Simulation summary

Task: estimate the r²SCAN result for AuRh2La2 (No. 127).
Answer: formation enthalpy -0.78 eV atom⁻¹

Task: estimate the BEEF-vdW result for the point defect V_Pd^0 (next to 12 Au) in Au7Pd3 (No. 12) (30-atom supercell).
Answer: density of states N(E) averaged over approximately E_F ± 0.4 eV 0.368 states/eV per atom